Computed values

amorphous SiO2 with 2.1 OSiMe3 and 2.1 OH per nm², etch step (*O)3Si(OH) + HF(g) + NH3(g) → (*O)3SiF + H2O(g) + NH3(g) (HF replacing OH, with NH3 as the proton's relay), at the Si that starts bonded to O at 1.60, O at 1.61, O at 1.62 and O at 1.65 Å, whose 1.62 Å bond breaks, 1.45 nm² cell | transition-state theory on HSE06-D3(BJ)//r2SCAN+rVV10 with a CCSD(T) cluster correction (remark: r2SCAN+rVV10 missed its lab check on barriers; a proton is already shared or passed in the adsorbed state; one patch of a glass that a learned potential made; one site of one small amorphous model; the products lie above the transition state) | log10(k/s⁻¹) for barrier crossing from the adsorbed state at 25 °C -3.8 | log10(k/s⁻¹) for barrier crossing from the adsorbed state at 250 °C 3.3 | log10(k/s⁻¹) for barrier crossing from the adsorbed state at 600 °C 7.1